Calculated properties

GaLa3Mg2 [Cmmm, #65] / r2SCAN / mean atoms-in-molecules (AIM) charge on La 0.86 e / mean atoms-in-molecules (AIM) charge on Mg -0.47 e / mean atoms-in-molecules (AIM) charge on Ga -1.62 e
LaBi2Sb2 [Cmcm] / r2SCAN+rVV10 / Fermi-level DOS including spin-orbit effects 0.42 per eV per atom